Si(100)-(2×1), with one H on each dimer atom, N atom (in C8H18N2Ni; bonded to 2 C and Ni; one of 2 alike) of the adsorbed product of the step Si-H* + Ni(iPr-amd)2 → Si-Ni(iPr-amd)* + HiPr-amd (iPr-amd = N,N'-diisopropylacetamidinato), coverage 0.85 per nm²
functional: HSE06 ΔSCF on r2SCAN+rVV10 geometries
remark: its lab check passed, but had no case like this; the product may have lower forms
N 1s BE (vs. E_vac of the adsorbate-free surface, one-point calibration to experiment): 402.47 eV

bare GaN(10-10), surface N atom (bonded to 3 Ga, and to Mo of the adsorbate; 0.1 Å above the adsorbate-free surface's top heavy atom) beside intact adsorbed MoF6, coverage 1.01 per nm²
functional: HSE06 ΔSCF on r2SCAN+rVV10 geometries
remark: its lab check passed, but had no case like this; less sure, as electrons probably drifted into a level that the hole pulls down
N 1s BE (vs. E_vac of the adsorbate-free surface, one-point calibration to experiment): 402.94 eV
nitrogen 1s core-electron binding energy shift (ΔCEBE) from the same level in the substrate: 1.15 eV

hydroxylated (-111) surface of monoclinic HfO2 with 2.3 terminal and 2.3 bridging OH groups per nm², N atom (in C6H17HfN3; bonded to 2 C and Hf, and to Hf of the surface; N-C 1.48 Å, N-Hf 2.18 Å, N-surface Hf 2.39 Å) of the adsorbed product of the step O-Hf(NMe2)3* + O → O-Hf(NMe2)2(NMeCH2)* + OH (earlier: Hf(NMe2)4 binds at O-H and loses NMe2 as HNMe2), coverage = 0.76/nm2
functional: HSE06 ΔSCF on r2SCAN+rVV10 geometries
remark: its lab check passed, but had no case like this; the product may have lower forms
N 1s BE (vs. E_vac of the adsorbate-free surface, one-point calibration to experiment): 403.32 eV

bare (0001) face of beta-Si3N4, surface N atom (bonded to H and 2 Si; 0.3 Å below the adsorbate-free surface's top heavy atom) beside reacted Ta(NMe2)5 (split into C8H23N4Ta (on N and Si), H (on N) and C2H6N (on Si)), coverage = 0.67/nm2
functional: PBEsol ΔSCF on r2SCAN+rVV10 geometries
remark: its lab check passed, but had no case like this; the surface is metastable, as it has a lower form; other products may be lower
N 1s BE (vs. E_vac of the adsorbate-free surface, one-point calibration to experiment): 403.52 eV
nitrogen 1s core-electron binding energy shift (ΔCEBE) from the same level in the substrate: 0.71 eV